Computed values

* Si-I, interstitial Zr, charge +2, spin 1, about C3v symmetry, nucleus: Si with 4 Si at 2.35 to 2.53 Å and 1 Zr at 2.79 Å, 2.79 Å from the atom with the most spin, mean of 3 alike: PBEsol on HSE06 geometries spin density integrated over the atom's Voronoi cell 0.069 electrons